a-SiO<sub>2</sub> with a surface OH coverage of 4.1 per nm², reaction O-H* + Ru(EtCp)2 → O-Ru(EtCp)* + EtCpH (Ru(EtCp)2 = bis(ethylcyclopentadienyl)ruthenium) at a full inhibitor layer of tris(dimethylamino)(methyl)silane (bound by SiMe(NMe2)3 + H* → SiC5H15N2* + C2H7N; 1.4 per nm²), less one molecule per cell,, 1.45 nm² of surface per supercell
functional: r2SCAN+rVV10
remark: one patch of a glass that a learned potential made; the slab has a lower form
partial charge of the reacting O atom at the transition state from Bader analysis: -1.45 e
partial charge of the reacting H atom at the transition state from Bader analysis: 0.47 e
partial charge of the reacting Ru atom at the transition state from Bader analysis: 0.74 e
partial charge of the reacting C atom at the transition state from Bader analysis: -0.20 e